Calculated properties

According to DD-PBE0 on HSE06 geometries, interstitial Nb in diamond cubic Si (Fd-3m) (charge +2, spin 3/2, about Td symmetry, nucleus: Si with 4 Si at 2.35 to 2.44 Å and 1 Nb at 2.79 Å, 2.79 Å from the atom with the most spin, mean of 6 alike) (remark: sensitive to the k-mesh) has a ∫(ρ↑ − ρ↓) dV over the atom's Voronoi cell of 0.123 electrons.
At the r2SCAN on HSE06 geometries level, a substitutional boron impurity at the carbon site complexed with a substitutional nitrogen impurity at the carbon site in 4H-SiC (4H polytype, charge +1, spin 1/2, on the hexagonal site of C and the quasi-cubic site of C, about C1 symmetry, nucleus: Si with 2 C at 1.87 Å, 1 N at 1.91 Å and 1 B at 1.92 Å, 1.92 Å from the atom with the most spin) shows a ∫(ρ↑ − ρ↓) dV over the atom's Voronoi cell of 0.003 electrons.
According to r2SCAN on HSE06 geometries, a substitutional iron impurity at the hafnium site in monoclinic HfO2 (charge 0, spin 2, about C1 symmetry, nucleus: Hf with 7 O at 2.04 to 2.23 Å, 3.13 Å from the atom with the most spin) (remark: the ground state is unsure) has a ∫(ρ↑ − ρ↓) dV over the atom's Voronoi cell of 0.002 electrons.
At the PBEsol on HSE06 geometries level, Ti on Si's site next to a vacancy of N in beta-Si3N4 (P63/m) (charge -2, spin 1/2, on the N site with 3 Si at a mean 1.74 Å, about Cs symmetry, nucleus: Si with 3 N at 1.78 to 1.81 Å, 2.57 Å from the atom with the most spin, mean of 2 alike) shows a ∫(ρ↑ − ρ↓) dV over the atom's Voronoi cell of 0.042 electrons.